Simulation summary

Task: estimate the LDA result for monoclinic TaW3Se5Te3 (space group Pm) (remark: doubtful).
Answer: density of states within about 0.4 eV of the Fermi level 0.289 states/eV per atom

Q: What does PBE give for HfZrTi2W8 (space group P3m1) (+2.4% biaxial strain in the (0001) plane, other dimensions held)?
A: The mean distance to the nearest neighbour is 2.813 Å, the shortest distance from Hf to its first shell of neighbours is 3.147 Å and the longest distance from Hf to its first shell of neighbours is 3.361 Å.

Q: What does Stillinger-Weber (force field) give for tetragonal HgCdSTe (space group P-4m2)?
A: The volume is 29.1 Å³ per atom.

Task: estimate the WC result for orthorhombic titanium monosilicide (space group Cmmm) (biaxial ε_∥ = +2%, (001) plane).
Answer: calculated band gap 0.00 eV
Experimentally, unstrained TiSi (Pnma) has a band gap of 0 eV (metallic, no gap).